Simulation summary

1. PaU4O10 (I4/m): r²SCAN+U μ_Pa 0.17 μB, μ_U 1.87 μB
2. cubic Hf6Co7Al16 (#225): r2SCAN meta-GGA μ_Hf 0.22 μB
3. rhombohedral NiCo2Ti3(PO4)6 (#146): r²SCAN+U μ_Ni -1.73 μB
4. Na2U2PuSe6 (C2/m): r²SCAN+rVV10 μ_U 2.35 μB, μ_Pu 4.83 μB
5. trigonal KTlPaBr6 (#163): r²SCAN+rVV10 μ_Pa 0.97 μB
6. orthorhombic Ni2Pt5Zn (#55): r2SCAN meta-GGA μ_Ni 0.95 μB
7. Cs4AcPa3O12 (Im-3m): r2SCAN meta-GGA μ_Ac 0.03 μB
8. rhombohedral Na3Ni3IO8 (#166): r²SCAN+U μ_Ni 1.69 μB
9. tetragonal Fe2CoZnN (#123): r2SCAN meta-GGA μ_Fe 2.27 μB, μ_Co 1.26 μB, μ_Zn -0.12 μB, μ_N 0.05 μB
10. cubic TaFeCoSn (#216): r2SCAN meta-GGA μ_Ta -0.18 μB, μ_Fe 1.32 μB, μ_Co 1.17 μB
11. trigonal Mn3Cr2Te8 (#164): r²SCAN+rVV10 μ_Mn 3.94 μB
12. rhombohedral NiPd4 (#166): r2SCAN meta-GGA μ_Ni 1.14 μB